When HfTiIr<sub>2</sub>Zn<sub>2</sub>Ga<sub>2</sub> (P-4m2) is calculated with hybrid DFT (HSE06), the theoretical band gap is 0.3 eV.

We ran vdW-DF-cx on Ba<sub>3</sub>SrO<sub>4</sub> (Cmmm) and found that its theoretical band gap is 2.0 eV.

We ran DD-RSH-CAM+SOC on Fr<sub>2</sub>Cs<sub>3</sub>HBr<sub>4</sub> (Cm) and found that its theoretical band gap is 5.5 eV.

When Pd<sub>2</sub>Cl<sub>5</sub>F<sub>3</sub> (Cm) is calculated with hybrid DFT (HSE06), the theoretical band gap is 1.2 eV.

We ran DFT (r2SCAN) on Li<sub>2</sub>InBr<sub>3</sub> (P-4m2) (at 4 GPa) and found that its theoretical band gap is 3.1 eV.

When NbWSSe<sub>3</sub> (P3m1) (at 2 GPa) is calculated with r2SCAN+D3(BJ), the theoretical band gap is 0.0 eV.

We ran M06-SX on Ca<sub>2</sub>In<sub>2</sub>Se<sub>5</sub> (P-3m1) and found that its theoretical band gap is 1.3 eV.

When tetragonal BaO<sub>2</sub> (I4/mmm) (-3% biaxial strain in the (110) plane) is calculated with hybrid DFT (HSE06), the theoretical band gap is 3.7 eV.

When AlP (P4<sub>2</sub>/mnm) is calculated with GW (G0W0@LDA), the theoretical band gap is 2.5 eV. Measurements on AlP (zincblende, F-43m) find a band gap of 2.42 eV (300 K, indirect).

When PtSeO<sub>4</sub> (I-4) is calculated with optB86b-vdW, the theoretical band gap is 1.2 eV.

We ran M11 on YCuS2 (P3m1) (on the lattice of YCuSe2) and found that its theoretical band gap is 7.6 eV.

When YZr<sub>2</sub>Rh<sub>3</sub> (P4/mmm) is calculated with hybrid DFT (HSE06), the theoretical band gap is 0.0 eV.

When Li<sub>2</sub>Ba<sub>2</sub>ZrS<sub>5</sub> (C2/m) is calculated with evGW0@r2SCAN, the theoretical band gap is 2.5 eV.

We ran PBE0 on ScAlN<sub>2</sub> (R-3m) (at 5 GPa) and found that its theoretical band gap is 2.6 eV.

We ran HSE12s on W<sub>2</sub>PtPd<sub>3</sub> (Pmm2) (on the lattice of Nb2PtPd3) and found that its theoretical band gap is 0.0 eV.

When Hg<sub>3</sub>In<sub>3</sub>As<sub>2</sub>PSe<sub>3</sub> (Cm) is calculated with hybrid DFT (HSE06), the theoretical band gap is 0.4 eV.